Simulation summary

Within HISS, S3 Se1 W6 (No. 38) is found to have a calculated E_gap of 0.00 eV.

A neutral nitrogen self-interstitial in As5 B3 Ga3 N1 (No. 3) (24-atom simulation cell) was studied in DFT-r2SCAN, where its largest displacement of a host atom equals 0.586 Å.